Calculated properties

crystal & space group & functional & volume [Å³ per atom] \\
\hline
Ag₆SeO₆ & R3̄ & PET-OMat-S (machine-learned potential) & 14.5 \\
W2O5 & C2/c & HSE & 11.6 \\